Calculations on Nb4CuSi in P4/mcc, no. 124 (relaxed using the r2SCAN functional) with LAK + Boltzmann transport with a constant mean free path (remark: not checked against measurements) yield a three-axis-averaged transverse orbital Δρ/ρ(0) at Bℓ = 100 T nm (ℓ the mean free path) of 3.1 %, a three-axis-averaged transverse orbital Δρ/ρ(0) at Bℓ = 1000 T nm (ℓ the mean free path) of 56 %, a longitudinal Lorentz-force magnetoresistance Δρ/ρ_0 (three-axis mean, B × mean free path = 100 T nm) of 1.1 % and a longitudinal Lorentz-force magnetoresistance Δρ/ρ_0 (three-axis mean, B × mean free path = 1000 T nm) of 16 %.

With LAK + Boltzmann transport with a constant mean free path, we obtain for Y3Ir in Pnma (r2SCAN structure, axes c < a < b) (remark: not checked against measurements) a three-axis-averaged transverse orbital Δρ/ρ(0) at Bℓ = 100 T nm (ℓ the mean free path) of 4.7 %, a three-axis-averaged transverse orbital Δρ/ρ(0) at Bℓ = 1000 T nm (ℓ the mean free path) of 97 %, a longitudinal Lorentz-force magnetoresistance Δρ/ρ_0 (three-axis mean, B × mean free path = 100 T nm) of 2.2 % and a longitudinal Lorentz-force magnetoresistance Δρ/ρ_0 (three-axis mean, B × mean free path = 1000 T nm) of 34 %.

With r2SCAN+SOC + Boltzmann transport with a constant mean free path, we obtain for Ti2GaC MAX phase in P63/mmc (r2SCAN structure) (remark: not checked against measurements) a three-axis-averaged transverse orbital Δρ/ρ(0) at Bℓ = 100 T nm (ℓ the mean free path) of 2.6 %, a three-axis-averaged transverse orbital Δρ/ρ(0) at Bℓ = 1000 T nm (ℓ the mean free path) of 77 %, a longitudinal Lorentz-force magnetoresistance Δρ/ρ_0 (three-axis mean, B × mean free path = 100 T nm) of 0.51 % and a longitudinal Lorentz-force magnetoresistance Δρ/ρ_0 (three-axis mean, B × mean free path = 1000 T nm) of 9.1 %.

With r2SCAN + Boltzmann transport with a constant mean free path, we obtain for Sc2MgGa2 in P4/mbm, no. 127 (relaxed using the r2SCAN functional) (remark: not checked against measurements) a three-axis-averaged transverse orbital Δρ/ρ(0) at Bℓ = 100 T nm (ℓ the mean free path) of 2.1 %, a three-axis-averaged transverse orbital Δρ/ρ(0) at Bℓ = 1000 T nm (ℓ the mean free path) of 44 %, a longitudinal Lorentz-force magnetoresistance Δρ/ρ_0 (three-axis mean, B × mean free path = 100 T nm) of 1.2 % and a longitudinal Lorentz-force magnetoresistance Δρ/ρ_0 (three-axis mean, B × mean free path = 1000 T nm) of 22 %.

Calculations on Pt8In2As in P4/mmm, no. 123 (relaxed using the r2SCAN functional) with r2SCAN + Boltzmann transport with a constant mean free path (remark: not checked against measurements) yield a three-axis-averaged transverse orbital Δρ/ρ(0) at Bℓ = 100 T nm (ℓ the mean free path) of 3.0 %, a three-axis-averaged transverse orbital Δρ/ρ(0) at Bℓ = 1000 T nm (ℓ the mean free path) of 66 %, a longitudinal Lorentz-force magnetoresistance Δρ/ρ_0 (three-axis mean, B × mean free path = 100 T nm) of 1.4 % and a longitudinal Lorentz-force magnetoresistance Δρ/ρ_0 (three-axis mean, B × mean free path = 1000 T nm) of 19 %.

With r2SCAN+SOC + Boltzmann transport with a constant mean free path, we obtain for SrPd5 in P6/mmm, no. 191 (relaxed using the r2SCAN functional) (remark: not checked against measurements) a three-axis-averaged transverse orbital Δρ/ρ(0) at Bℓ = 100 T nm (ℓ the mean free path) of 1.9 %, a three-axis-averaged transverse orbital Δρ/ρ(0) at Bℓ = 1000 T nm (ℓ the mean free path) of 44 %, a longitudinal Lorentz-force magnetoresistance Δρ/ρ_0 (three-axis mean, B × mean free path = 100 T nm) of 0.92 % and a longitudinal Lorentz-force magnetoresistance Δρ/ρ_0 (three-axis mean, B × mean free path = 1000 T nm) of 17 %.

Calculations on hexagonal Cu3P (relaxed using the r2SCAN functional) with r2SCAN + Boltzmann transport with a constant mean free path (remark: not checked against measurements) yield a three-axis-averaged transverse orbital Δρ/ρ(0) at Bℓ = 100 T nm (ℓ the mean free path) of 6.7 %, a three-axis-averaged transverse orbital Δρ/ρ(0) at Bℓ = 1000 T nm (ℓ the mean free path) of 140 %, a longitudinal Lorentz-force magnetoresistance Δρ/ρ_0 (three-axis mean, B × mean free path = 100 T nm) of 3.7 % and a longitudinal Lorentz-force magnetoresistance Δρ/ρ_0 (three-axis mean, B × mean free path = 1000 T nm) of 37 %.

Calculations on YCBr in C2/m, no. 12 (r²SCAN geometry, b < a < c setting) with PBEsol + Boltzmann transport with a constant mean free path (remark: not checked against measurements; without dispersion, so weakly bound layers or chains may lie too far apart) yield a three-axis-averaged transverse orbital Δρ/ρ(0) at Bℓ = 100 T nm (ℓ the mean free path) of 0.94 %, a three-axis-averaged transverse orbital Δρ/ρ(0) at Bℓ = 1000 T nm (ℓ the mean free path) of 38 %, a longitudinal Lorentz-force magnetoresistance Δρ/ρ_0 (three-axis mean, B × mean free path = 100 T nm) of 0.69 % and a longitudinal Lorentz-force magnetoresistance Δρ/ρ_0 (three-axis mean, B × mean free path = 1000 T nm) of 19 %.

Calculations on Tl in Fm-3m, no. 225 (relaxed using the r2SCAN functional) with PBEsol + Boltzmann transport with a constant mean free path (remark: not checked against measurements; the lattice has imaginary phonons at 295 K in one or more functionals) yield a three-axis-averaged transverse orbital Δρ/ρ(0) at Bℓ = 100 T nm (ℓ the mean free path) of 0.61 %, a three-axis-averaged transverse orbital Δρ/ρ(0) at Bℓ = 1000 T nm (ℓ the mean free path) of 18 %, a longitudinal Lorentz-force magnetoresistance Δρ/ρ_0 (three-axis mean, B × mean free path = 100 T nm) of 0.35 % and a longitudinal Lorentz-force magnetoresistance Δρ/ρ_0 (three-axis mean, B × mean free path = 1000 T nm) of 8.2 %.

Calculations on CaPdPb in Pnma, no. 62 (r²SCAN geometry, b < a < c setting) with r2SCAN + Boltzmann transport with a constant mean free path (remark: not checked against measurements) yield a three-axis-averaged transverse orbital Δρ/ρ(0) at Bℓ = 100 T nm (ℓ the mean free path) of 2.3 %, a three-axis-averaged transverse orbital Δρ/ρ(0) at Bℓ = 1000 T nm (ℓ the mean free path) of 46 %, a longitudinal Lorentz-force magnetoresistance Δρ/ρ_0 (three-axis mean, B × mean free path = 100 T nm) of 0.80 % and a longitudinal Lorentz-force magnetoresistance Δρ/ρ_0 (three-axis mean, B × mean free path = 1000 T nm) of 15 %.

With r2SCAN+SOC + Boltzmann transport with a constant mean free path, we obtain for MgZn2-type YRe2 (relaxed using the r2SCAN functional) (remark: not checked against measurements) a three-axis-averaged transverse orbital Δρ/ρ(0) at Bℓ = 100 T nm (ℓ the mean free path) of 1.6 %, a three-axis-averaged transverse orbital Δρ/ρ(0) at Bℓ = 1000 T nm (ℓ the mean free path) of 39 %, a longitudinal Lorentz-force magnetoresistance Δρ/ρ_0 (three-axis mean, B × mean free path = 100 T nm) of 0.35 % and a longitudinal Lorentz-force magnetoresistance Δρ/ρ_0 (three-axis mean, B × mean free path = 1000 T nm) of 7.4 %.

With HSE06 + Boltzmann transport with a constant mean free path, we obtain for TaIrSi in Pnma, no. 62 (r²SCAN geometry, b < a < c setting) (remark: not checked against measurements) a three-axis-averaged transverse orbital Δρ/ρ(0) at Bℓ = 100 T nm (ℓ the mean free path) of 2.0 %, a three-axis-averaged transverse orbital Δρ/ρ(0) at Bℓ = 1000 T nm (ℓ the mean free path) of 69 %, a longitudinal Lorentz-force magnetoresistance Δρ/ρ_0 (three-axis mean, B × mean free path = 100 T nm) of 0.94 % and a longitudinal Lorentz-force magnetoresistance Δρ/ρ_0 (three-axis mean, B × mean free path = 1000 T nm) of 20 %.

Calculations on AuGa2 in Fm-3m, no. 225 (relaxed using the r2SCAN functional) with r2SCAN+SOC + Boltzmann transport with a constant mean free path (remark: not checked against measurements) yield a three-axis-averaged transverse orbital Δρ/ρ(0) at Bℓ = 100 T nm (ℓ the mean free path) of 0.85 %, a three-axis-averaged transverse orbital Δρ/ρ(0) at Bℓ = 1000 T nm (ℓ the mean free path) of 23 %, a longitudinal Lorentz-force magnetoresistance Δρ/ρ_0 (three-axis mean, B × mean free path = 100 T nm) of 0.51 % and a longitudinal Lorentz-force magnetoresistance Δρ/ρ_0 (three-axis mean, B × mean free path = 1000 T nm) of 17 %.

Calculations on BaIn2 in Imma, no. 74 (crystal structure from r²SCAN, cell edges a, b, c in order of increasing length) with r2SCAN + Boltzmann transport with a constant mean free path (remark: not checked against measurements) yield a three-axis-averaged transverse orbital Δρ/ρ(0) at Bℓ = 100 T nm (ℓ the mean free path) of 4.2 %, a three-axis-averaged transverse orbital Δρ/ρ(0) at Bℓ = 1000 T nm (ℓ the mean free path) of 140 %, a longitudinal Lorentz-force magnetoresistance Δρ/ρ_0 (three-axis mean, B × mean free path = 100 T nm) of 2.0 % and a longitudinal Lorentz-force magnetoresistance Δρ/ρ_0 (three-axis mean, B × mean free path = 1000 T nm) of 33 %.

Calculations on Pu2C3-type La2C3 (relaxed using the r2SCAN functional) with r2SCAN+SOC + Boltzmann transport with a constant mean free path (remark: not checked against measurements) yield a three-axis-averaged transverse orbital Δρ/ρ(0) at Bℓ = 100 T nm (ℓ the mean free path) of 3.1 %, a three-axis-averaged transverse orbital Δρ/ρ(0) at Bℓ = 1000 T nm (ℓ the mean free path) of 82 %, a longitudinal Lorentz-force magnetoresistance Δρ/ρ_0 (three-axis mean, B × mean free path = 100 T nm) of 1.5 % and a longitudinal Lorentz-force magnetoresistance Δρ/ρ_0 (three-axis mean, B × mean free path = 1000 T nm) of 22 %.

With r2SCAN+SOC + Boltzmann transport with a constant mean free path, we obtain for NaHg2 in P6/mmm, no. 191 (relaxed using the r2SCAN functional) (remark: not checked against measurements; the lattice has imaginary phonons at 295 K in one or more functionals) a three-axis-averaged transverse orbital Δρ/ρ(0) at Bℓ = 100 T nm (ℓ the mean free path) of 1.1 %, a three-axis-averaged transverse orbital Δρ/ρ(0) at Bℓ = 1000 T nm (ℓ the mean free path) of 29 %, a longitudinal Lorentz-force magnetoresistance Δρ/ρ_0 (three-axis mean, B × mean free path = 100 T nm) of 0.35 % and a longitudinal Lorentz-force magnetoresistance Δρ/ρ_0 (three-axis mean, B × mean free path = 1000 T nm) of 8.5 %.